{"compound": "P2O5", "space_group": "Fdd2", "system": "N on O's site, site 16b at 0.07 0.36 0.47", "method": "r2SCAN with HSE06 band edges", "remark": "further charges may be stable", "zero-phonon transition energy for electron capture by the q = 0 defect [eV]": 4.95, "lattice relaxation energy for electron capture by the 0 charge state [eV]": 1.25, "⟨ħω⟩ (e⁻ capture, initial q = 0) [meV]": 96, "S (Huang–Rhys, lower bound) for e⁻ capture at q = 0": 13.0, "classical electron capture barrier ΔEb (initial charge 0) [eV]": 2.73, "PL band maximum ħω_max for radiative capture of a CBM electron in charge state 0 [eV]": 3.70}